DFT results

Crystal; Space group; Case; Theory; Remark; Result
monoclinic P21/c ZrO2 co-doped with La (12.5%) and Ta (12.5%) on the cation sublattice; -; stress-free, one quasi-random Zr24La4Ta4O64 cell; DFT (r2SCAN); "not checked against measurements; the polar phase is strongly distorted"; energy relative to the polar orthorhombic Pca2_1 phase 10.3 meV per formula unit
amorphous indium gallium oxide with an atomic In:Ga ratio of 1:1; -; "O atom (bonded to 1 In and 2 Ga; 2.56 Å from the defect) at an O vacancy holding one H (charge -1; as H on metal; the missing O was bonded to 3 In; nearest metals In at 1.6 Å, In at 2.1 Å, Ga at 3.1 Å, In at 3.5 Å and In at 3.6 Å)"; LAK on r2SCAN geometries; "such values missed their lab check; a learned potential made the glass; it may ionize in a larger cell; metals trap two of the electrons, and in HSE06 such forms are almost never as stable as charge +1"; ¹⁷O QCC (C_Q) 5.94 MHz
P42/nmc-phase Hf0.5Zr0.5O2 whose cation sites are 3.12% Mg and whose O sites are 1.56% vacant, the vacancies compensating the dopant; -; clamped to the polar phase's (111) plane at +2% biaxial strain, in its own lowest orientation, one quasi-random Zr16Hf15MgO63 cell; DFT (r2SCAN); "not checked against measurements; the tetragonal cell is distorted, and is tetragonal only on average"; "short lattice constant of the pseudocubic cell 5.088 Å; intermediate-length cell edge in the pseudocubic setting 5.126 Å; pseudocubic long-axis length 5.228 Å"
Gd-doped polar orthorhombic ZrO2 (Pca2₁) with Gd on 6.25% of cation sites and charge-compensating vacancies on 1.56% of O sites; -; (001) film at -3% biaxial strain, one quasi-random Zr30Gd2O63 cell, uniform polarization reversal through the tetragonal structure; DFT (r2SCAN); not checked against measurements; "activation barrier for ferroelectric switching 32.3 meV per formula unit; relative energy of the reversed state (initial state = 0, dopants not redistributed) 22.1 meV per formula unit; P_s along c (ΔP/2) 53.8 μC/cm²"
Sb substituting for Si at the coincidence interface of tetragonal MoSi2(110) with β-Si3N4(0001); -; one solute atom per 0.53 nm², matched at 3:1 surface cells, rotated by 29.9°, Si3N4 strained by 3.1% and 2.8%; DFT (r2SCAN); "not checked against measurements; an idealized interface, with no sites tried inside the Si3N4; the fracture surfaces are metastable"; free-surface segregation energy from a substitutional site in bulk MoSi2 (negative if bound), solute on the MoSi2 fracture surface -2.39 eV
amorphous gallium zinc oxide with an atomic Ga:Zn ratio of 1:5; -; "Zn atom (bonded to 4 O; 2.81 Å from the defect) at interstitial H (charge +1; as a hydroxyl; nearest metals Zn at 2.4 Å, Zn at 2.4 Å, Zn at 2.6 Å, Zn at 2.8 Å and Zn at 2.8 Å)"; DFT (r2SCAN); "not checked against measurements; a learned potential made the glass; includes a lasting rearrangement of the glass; without the cell's charged background, about 0.2 eV higher per unit of positive charge; with the core hole its sign may differ"; "ΔE_B(Zn 1s, initial state) with respect to the pristine-film Zn average -0.15 eV; initial-state Zn 1s core-level binding energy shift relative to the same atom in the defect-free structure -0.02 eV"
low-density a-InGaZnO4 (ρ = 5.53 g/cm³); -; "O atom (bonded to 2 Ga and 1 Zn; 2.88 Å from the defect) at an O vacancy holding one H (charge -1; as H on metal; the missing O was bonded to 4 In; nearest metals In at 1.9 Å, In at 2.0 Å, In at 2.5 Å, In at 2.7 Å and Ga at 3.6 Å)"; HSE06 on r2SCAN geometries; "such values missed their lab check; a learned potential made the glass; metals trap two of the electrons, and in HSE06 such forms are almost never as stable as charge +1; includes a lasting rearrangement of the glass"; ¹⁷O QCC (C_Q) 5.99 MHz
reaction between adsorbed Ir(acac)2 and one oxygen adatom on Ir(111) yielding surface-bound Ir(CH3C(O)CC(CH3)O)(acac) and OH species; -; acac: acetylacetonate; r2SCAN+rVV10//rev-vdW-DF2; this method puts whole depositions too far uphill; reaction energy with each species adsorbed separately -0.54 eV
tetragonal (P42/nmc) ZrO2 with Ga on 6.25% of the cation sites and compensating vacancies on 1.56% of the O sites; -; clamped to the polar phase's (111) plane at -2% biaxial strain, in its own lowest orientation, one quasi-random Zr30Ga2O63 cell; HSE06 on r2SCAN+rVV10 geometries; not checked against measurements; calculated energy gap (counting any defect levels) 5.48 eV
otherwise bare Si(001)-(2×1); -; reaction Cl* + H* → HCl(g) (recombinative desorption) at the two atoms of one dimer (Si-Cl and Sn-H), 2.36 nm² cell; HSE06-D3(BJ)//r2SCAN+rVV10; not checked against measurements; "reaction energy to the separated products 2.04 eV; reaction energy with products still adsorbed 1.67 eV; desorption energy E_des (gaseous product) 0.37 eV"
β-trisilicon tetranitride; -; germanium–vacancy complex (Ge_Si–V_N), charge 0, spin 1/2, on the N site with 3 Si at a mean 1.73 Å, about Cs symmetry; hybrid DFT (HSE06); -; "total germanium spin population 0.09 electrons; total nitrogen spin population 0.31 electrons; total silicon spin population 0.60 electrons"
CaF2; Fm-3m; P on F's site; DFT (r2SCAN); -; "number of unpaired electrons in the -2 charge state 0.0; local magnetic moment on the P atom in charge state +1, within its PAW sphere 0.39 μB; local magnetic moment on the P atom in charge state -1, within its PAW sphere 0.37 μB"